Computed values

(010) VNbO<sub>5</sub> surface (Cm, monoclinic), 9.3-Å-thick slab; LDA; electron affinity χ: 5.31 eV